Computed values

- bare W(110), reaction SiMe3(OMe) → C4H11OSi* + H* (by C-H scission; SiMe3(OMe) = methoxytrimethylsilane), 1.13 nm² cell: optB88-vdW//r²SCAN+rVV10 (remark: not checked against measurements) ΔE, separated reactants → adsorbed products, annealed surface -1.78 eV
- the reaction SiHCl3* → SiCl3* + H* on Si-terminated tetragonal WSi2(112): r²SCAN+rVV10//rev-vdW-DF2 (remark: not checked against measurements) energy change of the surface reaction, each species adsorbed on its own -1.46 eV
- otherwise clean silicon (001) surface with (2×1) terraces separated by rebonded SB steps, reaction H* + H* → H2(g) (recombinative desorption) at two neighbouring rebonded atoms at a step's foot (Si-H and Ge-H), 4.73 nm² cell: RPBE//r²SCAN+rVV10 (remark: not checked against measurements; a structure isn't fully relaxed; the steps were kept buckled, though a level form with spins is lower in some methods) reaction energy to the separated products 1.29 eV, ΔE(ads. products), pre-desorption reaction energy 1.32 eV, product desorption energy -0.03 eV
- clean Ru(0001) surface, reaction Si(OH)(OtBu)3 → Si(OH)(OtBu)2* + OtBu* (Si(OH)(OtBu)3 = tris(tert-butoxy)(hydroxy)silane), 1.01 nm² cell: optB88-vdW//r²SCAN+rVV10 (remark: not checked against measurements) ΔE, separated reactants → adsorbed products, annealed surface -2.22 eV
- SiO* → O* + Si* on Al/Rh-terminated RhAl(110): optB88-vdW//rev-vdW-DF2 (remark: not checked against measurements) energy change of the surface reaction, each species adsorbed on its own 0.45 eV
- Cu(100), with half a layer of Cl in fourfold hollows (c(2×2)), reaction SiMe3(NMe2) → C5H14NSi* + H* (by C-H scission, with the H going to the surface's Cl; SiMe3(NMe2) = (dimethylamino)trimethylsilane), 1.01 nm² cell: r²SCAN+rVV10 (remark: not checked against measurements) ΔE, separated reactants → adsorbed products, annealed surface 0.99 eV
- a-Si3N4 slab terminated by NH2 (4.3 nm⁻²) and NH (4.3 nm⁻²), reaction N-H* + MoOF4 → N-MoOF3* + HF at a full inhibitor layer of acetylacetone (enol) (bound by Hacac + NH2* → C5H7O2* + NH3; 3.4 per nm²), 1.16 nm² cell: rev-vdW-DF2//r²SCAN+rVV10 (remark: not checked against measurements; its edge-sharing tetrahedra may be unusually reactive; one patch of a glass that a learned potential made; the slab has a lower form) adsorbed-product state energy with respect to the isolated reactants 0.61 eV, E(separated products) − E(separated reactants) 0.87 eV
- loss of one I atom from adsorbed Al(CH3)3I to the Mo(111) surface, leaving Al(CH3)3* and I*: RPBE//rev-vdW-DF2 (remark: this method puts whole depositions too far uphill) energy change of the surface reaction, each species adsorbed on its own -1.97 eV
- MoOCl4* → MoOCl3* + Cl* on the Si-terminated Mo3Si(110) surface: r²SCAN+rVV10//rev-vdW-DF2 (remark: this method puts whole depositions too far uphill) energy change of the surface reaction, each species adsorbed on its own -0.44 eV
- the reaction CHCCHC* → CCHCC* + H* on Ir(211): r²SCAN+rVV10//rev-vdW-DF2 (remark: not checked against measurements) energy change of the surface reaction, each species adsorbed on its own 0.03 eV
- decomposition of chemisorbed or physisorbed CNH2 to surface-bound CNH and H on Al/Sc-terminated Al3Sc(111): rev-vdW-DF2 (remark: not checked against measurements) energy change of the surface reaction, each species adsorbed on its own -0.08 eV
- the reaction CH3CO* → CH3* + CO* on Co(0001): optB88-vdW//rev-vdW-DF2 (remark: not checked against measurements) energy change of the surface reaction, each species adsorbed on its own -0.51 eV
- the reaction SiH4* → SiH3* + H* on Ni/Si-terminated NiSi(111) precovered with 2.6 Si per nm², 1.16 nm² cell: rev-vdW-DF2 (remark: not checked against measurements) energy change of the surface reaction, each species adsorbed on its own -0.74 eV
- the reaction Al(CH3CH(CH2)CH3)I* → AlI* + CH3CH(CH2)CH3* on Al-terminated θ-CuAl2(001): RPBE//rev-vdW-DF2 (remark: this method puts whole depositions too far uphill) energy change of the surface reaction, each species adsorbed on its own 0.23 eV
- borophosphosilicate glass with three B and two P to 14 Si (modelled as Si28B6P4O75), reaction Si-O + H2O → Si-OH + H-O of one molecule with one Si-O bond, at one 1.65 Å bond picked for a low product, with the attacked Si bonded to 4 O, and the leaving O to 1 P and 1 Si at an angle of 137° to the bond: r²SCAN+rVV10 (remark: this method missed its lab check on reaction energies; the glass is a bond-switching model) energy change on reaction, starting from the free gas and the gas-free glass (negative when favoured) -0.70 eV
- amorphous HfO2 with 6.7×10¹⁴ OH/cm², reaction O-[C6H11]* + HfCl4 → O-HfCl3* + [C6H11]Cl at a full inhibitor layer of 3-hexyne (bound by hexyne + H* → C6H11*; 2.5 per nm²), 1.19 nm² cell: optB88-vdW//r²SCAN+rVV10 (remark: not checked against measurements; one patch of a glass that a learned potential made) adsorbed-product state energy with respect to the isolated reactants -0.97 eV